[r²SCAN] Pb3Ni/amorphous hafnium oxide interface (remark: a learned potential made the glass): metal work function after separation from the dielectric = 3.95 eV, W_sep (unrelaxed) = 0.267 J/m2
[r²SCAN+rVV10 with HSE06 band edges] CH/WSi2N4 bilayer (remark: this method failed a lab check: barrier for holes): VBO (WSi2N4 relative to CH) = -0.333 eV
[r²SCAN+rVV10] CsAuCl3(001) (I4/mmm)/zirconia(001) (P4_2/nmc) interface: work of separation per unit area = 0.273 J/m2, shortest interfacial contact distance = 3.09 angstrom, interfacial dipole = -1.40 eV
[r²SCAN+rVV10 with HSE06 band edges] lanthanum oxide (0001) (P-3m1)/silicon(111) (Fd-3m) junction: VBO (La2O3 relative to Si) = -3.38 eV, CBO (La2O3 relative to Si) = 0.783 eV; vs experimental value: the interface of Si with La2O3: valence band offset = 3 eV (in size, film, XPS), conduction band offset = 2.3 eV (La2O3's edge is the higher, film, XPS)
[r²SCAN+rVV10] ruthenium(0001) (P6_3/mmc)/molybdenum disilicide (001) (I4/mmm) interface: work of separation per unit area = 4.84 J/m2, shortest interfacial contact distance = 2.31 angstrom, Φ(Ru) − Φ(MoSi2) = 0.582 eV
[r²SCAN+rVV10] Fd-3m TiW(111) [bcc (111)] on P63/m Si3N4(10-10), fit 2 (remark: this method failed a lab check: work of separation): work of separation per unit area = 3.65 J/m2
[r²SCAN+rVV10] gold(100) (Fm-3m)/copper aluminum oxide (10-10) (P6_3/mmc) interface (remark: this method failed a lab check: work of separation): work of separation per unit area = 0.869 J/m2
[r²SCAN+rVV10] aluminum(111) (Fm-3m)/zirconia(101) (P4_2/nmc) interface, fit 2 (remark: this method failed a lab check: work of separation): work of separation per unit area = 1.08 J/m2